{"formula": "BaCaGe", "sg": "Pnma, no. 62", "xc": "r2SCAN meta-GGA", "cell volume per atom [A^3/atom]": 33}
{"formula": "CsInBiSb", "sg": "C2/m, no. 12", "case": "temperature: 300, doping: 20", "xc": "r2SCAN meta-GGA", "Fermi surface complexity factor at 300 K for an electron concentration of 10²⁰ cm⁻³": 5.2, "thermoelectric power factor (PF) anisotropy ratio, best/worst axis, with electron doping optimized for the best axis (T = 300 K)": 72.9, "Fermi surface complexity factor at 300 K for a hole concentration of 10²⁰ cm⁻³": 1.3, "thermoelectric power factor (PF) anisotropy ratio, best/worst axis, with hole doping optimised for the best axis (T = 300 K)": 4.2, "two-signed Seebeck coefficient at 300 K [μV K⁻¹]": 83}
{"formula": "Mn₂O(SO₄)", "sg": "I4₁/amd, no. 141", "xc": "r2SCAN+U+rVV10", "enthalpy of formation [eV per atom]": -1.8}
{"formula": "AgFeOF₂", "sg": "F222, no. 22", "xc": "r2SCAN+U", "ρ [g/cc]": 5.33}
{"formula": "U₂GeAsTe₂", "sg": "P4₂/mmc, no. 131", "xc": "r2SCAN meta-GGA", "cell volume per atom [A^3/atom]": 26}
{"formula": "Cs2MgPb4", "sg": "Cmc21", "xc": "GGA-PBE", "net magnetic moment μ [μB per atom]": 0.0}
{"formula": "NiFe5O8", "sg": "P2/m", "xc": "r2SCAN+U", "cell volume per atom [A^3/atom]": 11}
{"formula": "NaCuHfSe₃", "sg": "Cmcm, no. 63", "xc": "r2SCAN+rVV10", "enthalpy of formation [eV per atom]": -1.2}
{"formula": "Li₂Mn₅As₄", "sg": "I4̄2m, no. 121", "xc": "r2SCAN+rVV10", "largest site-resolved magnetic moment [μ_B]": 4.11, "μ0M [T]": 0.28, "energy gain of the FM state over the most stable alternative spin configuration [meV per magnetic atom]": -432}
{"formula": "4H-SnS₂", "sg": "P6₃mc, no. 186", "xc": "HSE06+D3", "computed direct gap Eg^dir [eV]": 2.37, "ρ [g/cc]": 4.64, "decomposition energy (negative if stable) [meV per atom]": -81, "experiment": "SnS2 (CdI2 type, P-3m1): smallest direct gap = 2.88 eV (single crystal, forbidden direct transitions, optical absorption); SnS2 (α): density = 4.5 g/cm³"}
{"formula": "ZrCuSiAs-type LaMnAsO", "case": "transition: Néel", "xc": "PBE+U linear response", "θCW (linear response) [K]": -1610, "width of the magnon spectrum calculated by linear response [meV]": 91, "spin-wave velocity vsw from linear-response theory [km/s]": 25.0}
{"formula": "ordered PdBr₀.₄Cl₁.₆", "sg": "P1̄, no. 2", "xc": "r2SCAN+rVV10", "cell volume per atom [A^3/atom]": 23}
{"formula": "Cs₂RbInO₃", "sg": "C2/m, no. 12", "xc": "r2SCAN+rVV10", "rigidity modulus [GPa]": 13, "Young's modulus E [GPa]": 34}
{"formula": "NiOs₂O₆", "sg": "P3̄1c, no. 163", "xc": "r2SCAN meta-GGA", "largest site-resolved magnetic moment [μ_B]": 1.58, "μ0M [T]": 0.25}
{"formula": "Be₂(CO₃)F₂", "sg": "P321, no. 150", "xc": "r2SCAN+rVV10", "ρ [g/cc]": 2.63, "cohesive energy (E_coh) [eV per atom]": 5.66}
{"formula": "Li2CoAlO4", "sg": "P-3m1", "xc": "r2SCAN meta-GGA", "ρ [g/cc]": 4.16, "decomposition energy (negative if stable) [meV per atom]": 48, "cohesive energy (E_coh) [eV per atom]": 5.17}
{"formula": "Cu₂SiTe₃", "sg": "Cc, no. 9", "xc": "HSE06 hybrid DFT", "computed direct gap Eg^dir [eV]": 1.00}
{"formula": "MgSnAsP", "sg": "I212121", "xc": "r2SCAN meta-GGA", "cell volume per atom [A^3/atom]": 26}
{"formula": "perovskite NaSbO₃", "xc": "PBEsol, harmonic", "lowest Γ-point optical phonon frequency (PBEsol, negative if imaginary) [cm⁻¹]": 103, "highest zone-centre vibrational frequency in PBEsol neglecting LO–TO splitting [cm⁻¹]": 771, "lowest phonon frequency at cell-doubling q-points (PBEsol, negative if imaginary) [cm⁻¹]": 74, "PBEsol frequency of the most unstable phonon mode (negative, or 0 if no mode is unstable) [cm⁻¹]": 0, "ω_max (PBEsol phonons) [cm⁻¹]": 779, "PBEsol mean phonon frequency ⟨ω⟩ [cm⁻¹]": 336}
{"formula": "Na₈Fe₃S₈", "sg": "C2, no. 5", "xc": "r2SCAN meta-GGA", "net magnetic moment μ [μB per atom]": 0.2}
{"formula": "KAlO2", "sg": "Pna21", "xc": "r2SCAN meta-GGA", "ρ [g/cc]": 2.80, "cohesive energy (E_coh) [eV per atom]": 5.34}
{"formula": "Na₃AlZrBr₁₀", "sg": "R3m, no. 160", "xc": "r2SCAN meta-GGA", "net magnetic moment μ [μB per atom]": 0.0}
{"formula": "FeZnAs", "sg": "P4/nmm, no. 129", "xc": "r2SCAN meta-GGA", "enthalpy of formation [eV per atom]": -0.1}
{"formula": "LiMn2N2", "sg": "R-3m", "xc": "r2SCAN meta-GGA", "enthalpy of formation [eV per atom]": -0.6}